bare Cu(111) surface, surface Cu atom (bonded to 9 Cu, and to Si of the adsorbate; level with the adsorbate-free surface's top heavy atom; Cu-Cu 2.49 to 2.59 Å, Cu-adsorbate Si 2.36 Å; one of 2 alike) beside reacted Si2H6 (split into 2 × SiH3 (on Cu)), coverage 1.14 per nm² by r2SCAN on r2SCAN+rVV10 geometries (remark: other products may be lower) => ground-state partial charge on Cu from Bader analysis -0.10 e, Bader atomic charge q(Cu) in the core-hole final state, hole charge counted 0.42 e